Calculated properties

Crystal  Space group  Case  Method  Remark  Substitution energy E_sub [eV]
Cs2Al2As2O9  P-1  Sn substituting for As, 1 in 8  hybrid DFT (HSE06)  doubtful: two programs disagree under PBEsol  2.73
tetragonal Pt  I4/mmm  Lu_Pt defect, 1 in every 36 substituted  r²SCAN+SOC  doubtful: it includes the strain energy of another functional's geometry  -4.03
orthorhombic Mg₁₄ZrAl  Amm2  Pb_Mg defect (site 5 of 7), 1 in every 28 substituted  DFT (LDA)  doubtful: it includes the strain energy of another functional's geometry  -0.21
rhombohedral InGaZnO₄  R3m  Rh_Zn defect, 1 in every 7 substituted  SOGGA  doubtful: it includes the strain energy of another functional's geometry  4.11
B1 CdO  -  Br_O defect, 1 in every 16 substituted  SevenNet-l3i5 (machine-learned potential)  -  2.76
ScTiCu4Al2  P4/mmm  Hg substituting for Al (14-fold site), 1 in 8  r²SCAN+SOC  -  0.71
Hf3ZrS7Te  P3m1  P substituting for S (site 4 of 7), 1 in 28  r²SCAN+D3(BJ)  -  2.91
triclinic Cd₃Zn₄Te₇  P1  Sb_Te defect (site 3 of 7), 1 in every 14 substituted  DFT (r2SCAN)  -  1.65
tetragonal ZnInAlTe₄  I-4  Hf_In defect, 1 in every 5 substituted  PET-OMat-S (machine-learned potential)  -  0.07
trigonal MoN  P3m1  Bi_Mo defect, 1 in every 18 substituted  GAM  doubtful: it includes the strain energy of another functional's geometry  3.63
Mg2ZrIr3  P2/m  Hf substituting for Zr, 1 in 8  r²SCAN+SOC  doubtful: it includes the strain energy of another functional's geometry  -0.31
Hf2Ge  I4/mcm  K substituting for Hf, 1 in 16  PET-OMat-S (machine-learned potential)  -  4.62
mitrofanovite Pt₃Te₄  -  Sc_Pt defect (next to 3 Pt and 3 Te), 1 in every 12 substituted  DFT (r2SCAN)  -  -1.21
tetragonal HfZr₃O₈  I-42m  Ta_Zr defect (site 2 of 2), 1 in every 12 substituted  PET-OMat-S (machine-learned potential)  -  1.86
tetragonal Ca₂Au₃InAl₄  P-4m2  Hg_In defect, 1 in every 4 substituted  DFT (r2SCAN)  -  0.13
rhombohedral PtPbBi₆I₁₂  R-3  Br_I defect (3-fold site), 1 in every 24 substituted  MACE-MPA-0+D3(BJ) (machine-learned potential)  -  -0.26
tetragonal CoGa₅  I4/mcm  Cd_Ga defect (2-fold site), 1 in every 20 substituted  PET-MAD-S 1.6 (machine-learned potential)  -  0.97
HfPtAl  P-62c  Zr substituting for Hf, 1 in 12  DFT (r2SCAN)  -  -0.08
delta-Pd₂Al₃  -  Lu_Pd defect, 1 in every 12 substituted  rev-vdW-DF2  doubtful: it includes the strain energy of another functional's geometry  3.17
monoclinic CrO₂F₂  P2₁/c  S_O defect (site 1 of 2), 1 in every 16 substituted  rVV10  doubtful: a label or description may not fit the structure that was computed  2.04
IrGe2  Fm-3m  Si substituting for Ge, 1 in 16  DFT (r2SCAN)  -  -0.37
trigonal Ti₃TaGa₂C₂  P3m1  Si_C defect (next to 6 Ti), 1 in every 8 substituted  r²SCAN+SOC  -  3.81
NiAs-type TiSe  -  Mn_Ti defect, 1 in every 18 substituted  DFT (LDA)  doubtful: it includes the strain energy of another functional's geometry  4.69
monoclinic Cu₄Ga₃AlO₈  P2/m  Pb_Cu defect (site 1 of 2), 1 in every 8 substituted  DFT (r2SCAN)  -  1.39
YFe2SiP  I4mm  Ni substituting for Fe, 1 in 10  hybrid DFT (HSE06)  doubtful: it includes the strain energy of another functional's geometry  -1.66
hexagonal AuAg₂  P-62m  Li_Au defect (site 1 of 2), 1 in every 9 substituted  r²SCAN-L  doubtful: it includes the strain energy of another functional's geometry  -0.49
tetragonal Y₂Pt₉Sb  P4/mmm  Bi_Sb defect, 1 in every 4 substituted  r²SCAN+SOC  doubtful: it includes the strain energy of another functional's geometry  0.95
monoclinic Ca₃LaTi₄O₁₂  Pm  F_O defect (site 4 of 8), 1 in every 24 substituted  DFT (PBEsol)  -  0.40
D019 WCo₃  P6₃/mmc  Sn_Co defect, 1 in every 18 substituted  DFT (r2SCAN)  -  1.70
tetragonal YAu₂Ga₂  I4/mmm  Al_Ga defect, 1 in every 10 substituted  DFT (r2SCAN)  -  -0.34
α-cristobalite SiO₂  -  Be_Si defect, 1 in every 8 substituted  DFT (r2SCAN)  -  6.62
TaMo7  R-3m  W substituting for Mo (site 2 of 4), 1 in 28  hybrid DFT (HSE06)  -  0.02